Simulation summary

NH3(ads) on TiSi(210) (Si-term., b < c < a) by rev-vdW-DF2 => ΔZPVE on adsorption 0.1 eV, net adsorbate charge (Bader partitioning of the electron density) 0.05 e, work function change upon adsorption at one adsorbate per 0.97 nm² -0.86 eV, wavenumber of the stiffest harmonic adsorbate mode 3459 cm⁻¹
breakdown of NH2NH already adsorbed on ruthenium (0001) into NH2* and NH* by rev-vdW-DF2 (remark: not checked against measurements) => ΔE of reaction with adsorbates at infinite separation -1.60 eV
gaseous SiF2(OEt), name: ethoxodifluorosilicon by B2GP-PLYP-D3(BJ)//ωB97X-D3(BJ) (remark: not checked against measurements) => vertical ionization potential 9.24 eV, AIE 7.66 eV, vertical electron affinity EA_v 1.06 eV, EA (adiabatic) 1.94 eV, negative-ion vertical detachment energy 2.85 eV
gas-phase reaction TaO(NEt2)3 → TaO(NEt2)2 + NEt2 by a collision-limit estimate on ωB97M-V//PBE0-D3(BJ) (remark: not checked against measurements) => log10 of an upper bound on the high-pressure rate constant in s⁻¹ at 200 °C -21.1, log10 of an upper bound on the high-pressure rate constant in s⁻¹ at 300 °C -13.7, log10 of an upper bound on the high-pressure rate constant in s⁻¹ at 400 °C -8.5
the aqueous cleavage of the Si-Si bond of SiH2(OH)-SiH2SiH3 (a cluster model of silicon) by water, 3 further explicit waters, in pure water, direct path with no adduct by DLPNO-CCSD(T)/CBS//B3LYP-D4 plus ωB97M-V/SMD solvation (remark: this method missed its lab check) => free energy of the pre-reaction complex with respect to the isolated reactants at 25 °C 17.4 kJ/mol, ΔG‡ relative to separated reactants at 25 °C (TS1: Si–O forming, Si–Si breaking, H transfer) 105.9 kJ/mol, G(intermediate) − G(separated reactants) at 25 °C (bond broken, new group on the center) 80.1 kJ/mol, ΔG(TS2, 2 H transfers) vs. separated reactants at 25 °C 85.9 kJ/mol, Gibbs free energy of the product complex relative to the separated reactants at 25 °C -80.7 kJ/mol
α-quartz SiO2, V_O–H_i center, charge 0, spin 1/2, about C1 symmetry, nucleus: O with 2 Si at 1.61 Å, 2.94 Å from the atom with the most spin by HSE06 (remark: this charge is never the stable one) => ¹⁷O Fermi contact term -59.3 MHz, electron–nuclear dipolar coupling constant T for ¹⁷O (A∥ = A_iso + 2T) -6.99 MHz, ¹⁷O CQ -5.59 MHz, EFG asymmetry parameter η 0.13, spin density integrated over the atom's Voronoi cell 0.080 electrons, s-projected spin magnetization within the atom's PAW sphere 0.007 electrons
bare silicon (001) surface with a 2×1 reconstruction, band of the antisymmetric C-H stretch of CH3 bonded to Si (2 modes per cell) at the reacting site after the step SiH3CH3(g) → SiH2CH3* + H* (at neighbouring atoms of two dimers in one row (bare Ge and bare Ge)), cell area 2.4 nm² by rev-vdW-DF2 (remark: not checked against measurements; the product may have lower forms) => out-of-plane IR intensity per cell 0.9 km/mol
N_Si defect in the topmost plane of the Si-terminated (10-12) surface of TaSi2, N shifts off the site during geometry optimization by rev-vdW-DF2 => vertical position of N above the clean surface's outermost atoms 0.29 Å, N displacement from the ideal lattice site 1.62 Å, shortest N–Ta distance 1.92 Å, atoms-in-molecules (AIM) charge of nitrogen -1.17 e, largest host-lattice atomic displacement u_max 0.21 Å
cubic C (space group Fd-3m), point defect Cl_C, charge +2, spin 1/2, about C3v symmetry, nucleus: C with 4 C at 1.52 to 1.55 Å, 2.28 Å from the atom with the most spin, mean of 3 alike by PBEsol on HSE06 geometries => A_iso(¹³C) 25.0 MHz, axial component b of the carbon-13 hyperfine tensor (A∥ = a + 2b) 2.90 MHz, spin density integrated over the atom's Voronoi cell 0.026 electrons
ClF3 adsorbed on a freestanding MoS2 monolayer with one S vacancy per 16 top-layer S sites, coverage 0.72 × 10¹⁴ cm⁻², molecular state by RPBE-D3//r²SCAN+rVV10 (remark: not checked against measurements; at best metastable, as a reacted form is lower in r2SCAN+rVV10) => E_ads (negative for stable adsorption) -0.34 eV
a-InZnO (In:Zn = 1:5), O atom (of a hydroxyl; neighbours Zn at 1.98 Å (which has 3 O), Zn at 2.06 Å (5 O), In at 2.27 Å (7 O); H at 0.972 Å; 0.97 Å from the defect) at interstitial H (charge -1; as a hydroxyl; nearest metals Zn at 2.4 Å, Zn at 2.5 Å, Zn at 2.5 Å, Zn at 2.5 Å and Zn at 2.6 Å) by r²SCAN ΔSCF (remark: a learned potential made the glass; it may ionize in a larger cell; metals trap two of the electrons, and in HSE06 such forms are almost never as stable as charge +1; without the cell's charged background, about 0.2 eV higher per unit of positive charge) => O 1s core-level shift (CLS) from the mean O binding energy in the pristine film 1.30 eV
hydroxylated m-HfO2(-111) with terminal and bridging OH coverages of 2.3 and 2.3 nm⁻², surface Hf atom (bonded to 6 O, and to O of the adsorbate; 1.6 Å below the adsorbate-free surface's top heavy atom; one of 3 alike) beside intact adsorbed W(CO)6, adsorption density 0.76 nm⁻² by r²SCAN+rVV10 (remark: a bond of the surface opens) => minimum Hf–O bond length 2.06 Å, d_max(Hf–O) 2.28 Å, Hf–O(ads) bond length 2.22 Å
monoclinic indium gallium zinc oxide (InGaZnO4) (space group P2/m), point defect Au_Ga, no cation disorder, lowest-energy defect geometry at each charge by HSE06 (remark: the supercell may bias an open shell's anisotropy; not checked against measurements) => ΔEf (q = -1, EF = E_VBM) at a hydrostatic volume change ΔV/V0 = -1.5% 165 meV, ΔEf (q = -1, EF = E_VBM) at a hydrostatic volume change ΔV/V0 = +1.5% -165 meV, formation enthalpy change of the defect in charge state -1 with -2% equibiaxial strain in the (001) plane, Fermi energy at the valence-band edge 421 meV, formation enthalpy change of the defect in charge state -1 with +2% equibiaxial strain in the (001) plane, Fermi energy at the valence-band edge -391 meV, formation energy relative to the unstrained crystal at -1% strain under [100] uniaxial stress, charge -1, Fermi energy at the valence band edge 26 meV, formation energy relative to the unstrained crystal at +1% strain under [100] uniaxial stress, charge -1, Fermi energy at the valence band edge -40 meV
a-InGaZnO (In:Ga:Zn = 1:3:6), In atom (neighbours O at 2.06, 2.07, 2.13, 2.28 and 2.62 Å; nearest metal Zn at 3.10 Å; 2.89 Å from the defect) at interstitial H (charge +1; as a hydroxyl; nearest metals Zn at 2.4 Å, Zn at 2.5 Å, Zn at 2.7 Å, Ga at 2.9 Å and In at 2.9 Å) by r2SCAN (remark: not checked against measurements; a learned potential made the glass; without the cell's charged background, about 0.2 eV higher per unit of positive charge; with the core hole its sign may differ) => initial-state In 1s core-level binding energy shift relative to the In average in the defect-free film 0.79 eV, In 1s binding energy shift without final-state effects, relative to the same atom in the absence of the defect 0.51 eV
nitrogen vacancy near the Al2O3/GaN(0001) interface, 6.1 Å inside GaN from its N-polar (000-1) interface with Al2O3 (interface 2), bonded to 4 Ga by HSE06 (remark: one site in one model; a metastable level; not converged with the cell's size; this method missed its lab check) => position of the vertical +3 → +2 level above the top of the valence band of GaN 1.78 eV, lattice relaxation energy following the vertical +3 → +2 transition 0.98 eV, position of the vertical +2 → +3 level above the top of the valence band of GaN -0.12 eV, lattice relaxation energy following the vertical +2 → +3 transition 0.92 eV, ΔQ between the relaxed geometries of charge states +3 and +2 3.9 amu^½ Å
zinc-blende InAs (space group F-43m), point defect Ge_As, charge state -1 by HSE06 => Ge–In interatomic distance (4 closest In neighbours) 2.58 Å, longitudinal force constant ΦL(Ge–In) for the 4 In atoms nearest to Ge 6.8 eV/Å²
gas-phase reaction B(nPr)3 → B(nPr)2 + nPr by CCSD(T)//PBE0-D3(BJ) (remark: not checked against measurements) => bond dissociation enthalpy at 298 K 413.4 kJ/mol
hydroxylated α-Al2O3(0001) termination with 15.3 μ-OH/nm², C atom (bonded to H, O and 2 C) of intact adsorbed AlMe2(OiPr), adsorption density 0.73 nm⁻² by HSE06 ΔSCF on r²SCAN+rVV10 geometries (remark: its lab check passed, but had no case like this) => C 1s XPS binding energy referred to the vacuum level of the surface before adsorption and calibrated to a single measured peak 290.54 eV
C2H4 adsorbed on hydroxylated wurtzite ZnO(10-10), with 3.0 terminal OH, 3.0 bridging OH and 3.0 H2O per nm², coverage 0.75 × 10¹⁴ cm⁻², molecular state by r²SCAN+rVV10 (remark: not checked against measurements) => E_ads (negative for stable adsorption) -0.34 eV
reaction MoO2Cl2* + SiH3* → MoO2Cl* + SiH3Cl* on Mo/Si-terminated tetragonal MoSi2(110) by harmonic transition-state theory on rev-vdW-DF2 (remark: this method missed its lab check on barriers) => log10 of the forward rate constant in s⁻¹ at 200 °C, per site at unit coverages 6.2, log10 of the forward rate constant in s⁻¹ at 300 °C, per site at unit coverages 7.5, log10 of the forward rate constant in s⁻¹ at 400 °C, per site at unit coverages 8.4, base-10 logarithm of the per-site reverse rate constant in s⁻¹ at 300 °C and unit coverages 8.1
4H-SiC (space group P63mc), P_Si–H_i center, 4H polytype, charge +1, spin 1/2, on the hexagonal site of Si, about C3v symmetry, nucleus: C with 4 Si at 1.86 to 1.89 Å, 4.36 Å from the atom with the most spin, mean of 3 alike by HSE06 (remark: this charge is never the stable one) => principal ¹³C hyperfine coupling constant of smallest magnitude 14.1 MHz, principal ¹³C hyperfine coupling constant of intermediate magnitude 14.2 MHz, largest-magnitude principal component of the carbon-13 HFC tensor 20.6 MHz, core-polarization contribution to the ¹³C isotropic hyperfine coupling constant -2.01 MHz
LaF3(0001), reaction La* + 3 F* + 3 HI(g) → La vacancy + LaI3(g) + 3 HF(g) at a top La atom (originally bonded to 9 F), 1.33 nm² surface cell by RPBE//r²SCAN+rVV10 (remark: r2SCAN+rVV10 missed its lab check on which materials etch) => overall reaction energy per atom removed 3.52 eV
a regular Zn-O bond near the interface of amorphous HfO2 on amorphous In3GaZn2O8, 0.9 Å into the amorphous HfO2 from interface 1, total charge 0, reaction: among the atoms of Zn-O + HF, a step that breaks O-H and Hf-O and forms Zn-O, O-Hf and O-H by r²SCAN + transition-state theory with a kT/h prefactor (remark: one path at one site in one model; a more direct path may be much lower; more than one step, with one saddle converged; not checked against measurements) => log10(kf/s⁻¹) with zero-point energy correction at 125 °C -1.0, log10(kf/s⁻¹) with zero-point energy correction at 400 °C 4.9, zero-point-corrected log10 of the reverse reaction rate in s⁻¹ at 125 °C -7.9, zero-point-corrected log10 of the reverse reaction rate in s⁻¹ at 400 °C 0.9
beta-Si3N4, Mg_Si–H_i center, charge 0, spin 1/2, about Cs symmetry, nucleus: N with 2 Si at 1.73 to 1.74 Å and 1 Mg at 1.94 Å, with the most spin by HSE06 => integrated p spin density inside the atomic PAW sphere 0.478 electrons